Computed values

crystal	system	method	result
an intermediate of the gas-phase protolysis Pt(CH3)3Cp + HCl → Pt(CH3)2CpCl + CH4	singlet, whose only reacting bonds are the old Pt-C and the new H-C	ωB97X-D3(BJ)	entropy at 298 K and 1 bar relative to the separated reactants -143.5 J/(mol K); Pt-H distance (additional bond between the two reactants) 1.90 Å; Pt-H Mayer bond order (additional bond between the two reactants) 0.18; total Hirshfeld charge on the first reactant's atoms 0.60 e
prereaction complex for gas-phase formation of MoHI(CO)5 from Mo(CO)5 and HI by oxidative addition (OA)	singlet	ωB97X-D3(BJ)	entropy at 298 K and 1 bar relative to the separated reactants -125.0 J/(mol K); total Hirshfeld charge on the first reactant's atoms -0.21 e
gas-phase complex formed between TaF5 and (CH3)2NNH2 before protolysis releases HF and leaves Ta(CH3N(CH3)NH)F4	singlet	ωB97X-D3(BJ)	entropy at 298 K and 1 bar relative to the separated reactants -184.3 J/(mol K); total Hirshfeld charge on the first reactant's atoms -0.28 e
the reactant complex of the gas-phase insertion WCl5 + SiCl2 → W(SiCl3)Cl4	doublet	ωB97X-D3(BJ)	entropy at 298 K and 1 bar relative to the separated reactants -163.9 J/(mol K); W-Cl distance (additional bond between the two reactants) 2.49 Å; W-Cl Mayer bond order (additional bond between the two reactants) 0.56; total Hirshfeld charge on the first reactant's atoms 0.03 e; net spin population on the first reactant's atoms 0.95
intermediate in the gas-phase exchange of ligands between MoI4 and BH3 to give MoHI3 and BH2I	triplet, with both the old and the new bonds	ωB97X-D3(BJ) (ωB97X-V for some structures)	entropy at 298 K and 1 bar relative to the separated reactants -137.7 J/(mol K)
the product complex of the gas-phase ligand exchange TiF4 + AlH(CH3)2 → TiHF3 + Al(CH3)2F	singlet	ωB97X-D3(BJ)	entropy at 298 K and 1 bar relative to the separated reactants -156.2 J/(mol K); F-Al distance (additional bond between the two reactants) 1.85 Å; F-Al Mayer bond order (additional bond between the two reactants) 0.52; total Hirshfeld charge on the first reactant's atoms -0.11 e
pre-reaction complex of the gas-phase silylation AlF3 + Si2H6 → Al(SiH3)F2 + SiH3F	singlet	ωB97X-D3(BJ)	entropy at 298 K and 1 bar relative to the separated reactants -133.6 J/(mol K); Al-H distance (additional bond between the two reactants) 1.84 Å; Al-H Mayer bond order (additional bond between the two reactants) 0.27; total Hirshfeld charge on the first reactant's atoms -0.21 e
reactant complex of the gas-phase reaction Ru(C2H5)Cp(CO) + C6H5OH → RuH(OC6H5)(C2H5)Cp(CO)	singlet; second reactant: a molecular model of a phenolic hydroxyl; surface modeled: an oxidised carbon mask, or a resist	ωB97X-D3(BJ)	entropy at 298 K and 1 bar relative to the separated reactants -171.4 J/(mol K); total Hirshfeld charge on the first reactant's atoms 0.06 e
product complex (PC) of MoO2Br2(g) + Si(OSiH3)3(g) → MoOBr2(g) + Si(O)(OSiH3)3(g)	doublet; second reactant: a molecular model of an E′ centre, which is a threefold Si with an unpaired electron; surface modeled: silica	ωB97X-D3(BJ)	entropy at 298 K and 1 bar relative to the separated reactants -221.4 J/(mol K); Mo-O distance (additional bond between the two reactants) 2.19 Å; Mo-O Mayer bond order (additional bond between the two reactants) 0.30; total Hirshfeld charge on the first reactant's atoms -0.28 e; net spin population on the first reactant's atoms 0.98
product complex of the gas-phase protolysis Ru(EtCp)2 + CH3OH → Ru(CH3O)(EtCp) + EtCpH	singlet; EtCpH: 1-ethylcyclopentadiene	ωB97X-D3(BJ)	entropy at 298 K and 1 bar relative to the separated reactants -181.0 J/(mol K); total Hirshfeld charge on the first reactant's atoms 0.27 e
reactant complex of the gas-phase reaction HfCpCl3 + HOSiH2OSiH2OH → Hf(OSiH2OSiH2OH)CpCl2 + HCl	singlet; path: proton relay through the neighboring OH; second reactant: a molecular model of a pair of neighbouring silanols; surface modeled: silica	ωB97X-D3(BJ)	entropy at 298 K and 1 bar relative to the separated reactants -233.8 J/(mol K); Hf-O distance (additional bond between the two reactants) 2.35 Å; Hf-O Mayer bond order (additional bond between the two reactants) 0.34; total Hirshfeld charge on the first reactant's atoms -0.21 e
the product complex of the gas-phase ligand exchange SiHCl3 + AlH3 → SiH2Cl2 + AlH2Cl	singlet	ωB97X-D3(BJ)	entropy at 298 K and 1 bar relative to the separated reactants -125.4 J/(mol K); Cl-Al distance (additional bond between the two reactants) 2.50 Å; Cl-Al Mayer bond order (additional bond between the two reactants) 0.37; total Hirshfeld charge on the first reactant's atoms 0.02 e